H-saturated diamond(100)-(2×1) dimer rows, one H per dimer atom, etch step H(g) → H (on its neighbour C), with the surface's C-C parted (the first reaction of H• near the C-C back bond of (*C)2(*CH)CH), 1.01 nm² slab cell
functional: r2SCAN+rVV10
Bader charge of the reacting C atom in the activated complex: -0.08 e
Bader charge of the reacting H atom in the activated complex: 0.00 e